| formula | symmetry | method | remark | calculated band gap [eV] |
|---|---|---|---|---|
| Mn<sub>2</sub>GeSe<sub>4</sub> | I-42m | hybrid DFT (HSE06) | - | 2.41 |
| Ni2As | Cmc21 | DFT (r2SCAN) | - | 0.00 |
| Zr<sub>2</sub>TeSe<sub>3</sub> | Cc | hybrid DFT (HSE06) | - | 0.53 |
| LaVOTe<sub>2</sub> | C2/m | DFT (r2SCAN) | - | 0.00 |
| RbCrPuO<sub>6</sub> | P2<sub>1</sub> | hybrid DFT (HSE06) | - | 3.06 |
| SrZr(PO4)2 | P-3m1 | DFT (r2SCAN) | - | 4.30 |
| Mg3PtZn | Pmmn | DFT (r2SCAN) | - | 0.00 |
| CrTiN<sub>2</sub> | R-3m | hybrid DFT (HSE06) | - | 0.00 |
| Y<sub>2</sub>SiBr<sub>2</sub> | P-3m1 | hybrid DFT (HSE06) | - | 0.35 |
| CaBe<sub>13</sub> | Fm-3c | DFT (r2SCAN) | - | 0.00 |
| RbPr(CO<sub>3</sub>)<sub>2</sub> | C2/c | hybrid DFT (HSE06) | 4f levels left out | 5.98 |
| Co<sub>5</sub>Ge<sub>7</sub> | I4mm | DFT (r2SCAN) | - | 0.00 |
| Yb3TaO6 | C2/m | DFT (r2SCAN) | - | 0.00 |
| Cd<sub>2</sub>SnGeAs<sub>4</sub> | I-4 | hybrid DFT (HSE06) | - | 0.41 |
| AgPS<sub>3</sub> | C2/m | GW (G0W0 from r2SCAN) | - | 2.71 |
| C<sub>10</sub>H<sub>9</sub>N<sub>3</sub>O<sub>2</sub>S<sub>2</sub> | P-1 | hybrid DFT (HSE06) | - | 2.30 |
| BiZnF<sub>6</sub> | R-3 | DFT (r2SCAN) | - | 0.00 |
| Ca2Ti6O11N2 | Cm | hybrid DFT (HSE06) | - | 2.95 |
| C<sub>28</sub>H<sub>26</sub>Mn<sub>2</sub>N<sub>4</sub>O<sub>10</sub> | P-1 | hybrid DFT (HSE06) | - | 2.68 |
| ScGe<sub>2</sub>TaO<sub>8</sub> | I-4m2 | hybrid DFT (HSE06) | - | 5.57 |
| LiCr<sub>2</sub>SbO<sub>6</sub> | R3 | hybrid DFT (HSE06) | - | 4.14 |
| CaTi2O5 | Pbam | hybrid DFT (HSE06) | - | 4.29 |
| BaGeO<sub>3</sub> | P-62m | hybrid DFT (HSE06) | - | 5.02 |
| VFeRuIr | Pmmm | hybrid DFT (HSE06) | - | 0.00 |
| Sr<sub>2</sub>PbSe<sub>3</sub> | Immm | hybrid DFT (HSE06) | - | 2.56 |
| RbAg(SO<sub>4</sub>)<sub>2</sub> | P-1 | DFT (r2SCAN) | - | 1.18 |
| Sr<sub>2</sub>Y<sub>4</sub>Cu<sub>2</sub>Fe<sub>2</sub>O<sub>13</sub> | C2/c | hybrid DFT (HSE06) | - | 2.93 |
| CsRb2As | P63/mmc | hybrid DFT (HSE06) | - | 0.33 |
| LiTlUS3 | Cmcm | hybrid DFT (HSE06) | - | 2.14 |
| tetragonal Mn(dca)2 | P4₂/mnm | hybrid DFT (HSE06) | - | 4.96 |
| CsEuI<sub>3</sub> | P4/mbm | hybrid DFT (HSE06) | - | 3.50 |
| C<sub>7</sub>H<sub>3</sub>Cl<sub>2</sub>NO<sub>4</sub> | P-1 | hybrid DFT (HSE06) | - | 3.36 |